Calculated properties

Cr2Mn, (0001) thin film, approx. thickness: 12 Å, orientation: {111} (parent cubic basis), substitution: V for outermost Cr
functional: DFT (PBEsol)
calculated band gap: 0.00 eV

Zr3MoVRuSi3 in Pm
functional: PET-OMat-S (machine-learned potential)
volume: 16.4 Å³ per atom

Na2CdGeO4 in I-4, No. 82
functional: DFT (PBEsol)
bulk modulus: 67 GPa

tin(IV) sulfide in I41/amd, No. 141, point defect As_{Sn}, on 1 of 8 sublattice sites
functional: HSE06 hybrid DFT
calculated gap between filled and empty levels: 0.000 eV

Cu2ZnSnSe3Te in Cm, No. 8, point defect As_{Te}, on 1 of 4 sublattice sites
functional: HSE12
density of states within about 0.4 eV of the Fermi level: 0.178 states/eV per atom

CaPt3PdB in P6/mmm, No. 191, point defect Pt_{Pd}[0], 36 atoms per supercell, pure elements as reference
functional: MS0
remark: doubtful: it includes the strain energy of another functional's geometry
defect formation energy: 0.03 eV

Pt2In3 in P-3m1, No. 164, point defect Sn_{In} (11-fold site), on 1 of 18 sublattice sites
functional: r2SCAN+SOC
density of states within about 0.4 eV of the Fermi level: 0.240 states/eV per atom

CdAt2 in R-3m, No. 166, ultrathin sheet, 2-layer
functional: LAK
ionization potential: 5.89 eV